Computed values

monoclinic Ti7W2C6Sb2 [C2/m] | DFT-PBEsol | bulk modulus K: 172 GPa